Calculated properties

Formula & Space group & Case & Method & Remark & ³¹P HFC Axx (principal value of smallest magnitude) [MHz] & Median-magnitude eigenvalue of A(³¹P) [MHz] & ³¹P HFC Azz (principal value of largest magnitude) [MHz] \\
\hline
zinc-blende InP & F-43m & Mg on In's site next to a vacancy of P, charge +1, spin 1/2, about C3v symmetry, nucleus: P with 4 In at 2.52 to 2.59 Å, 2.52 Å from the atom with the most spin, mean of 6 alike & HSE06 & this charge is never the stable one; the isotropic part lacks core polarization & 6.43 & 7.65 & 22.6 \\
GaP & - & V(Ga)-Hᵢ complex, charge -1, spin 1/2, about Cs symmetry, nucleus: P with 3 Ga at 2.35 to 2.36 Å, with the most spin & HSE06 & the isotropic part lacks core polarization & 184 & 185 & 809 \\